Formula & System & Functional & Remark & Effective activation energy of defect diffusion, charge state +1, 100 to 400 °C [eV] & log10 of the pre-exponential factor of the diffusion coefficient in cm²/s, q = +1, from 100 to 400 °C \\
\hline
H interstitial in amorphous In-Hf-O (In:Hf = 5:1) & 155-atom sample no. 4 & HSE06 + transition-state theory with r2SCAN prefactors & a learned potential made the glass; the activation energy is too high, to judge by measurements on In-Ga-Zn oxides & 1.28 & -1.1 \\